DFT results

When O vacancy in the vicinity of the a-InGaZnO4/a-SiO2 interface (model no. 2) (0.5 Å from interface 2 in a-SiO2, coordinated by 1 Si and 2 Zn) is calculated with r2SCAN (remark: one site in one model; one charge is only metastable; includes a wider rearrangement of the stack; not converged with the cell's size; the same calculation in HSE06 missed its lab check), the +2/+1 CTL referenced to the VBM of amorphous InGaZnO4 is 2.24 eV and the +2/0 CTL referenced to the VBM of amorphous InGaZnO4 is 1.76 eV.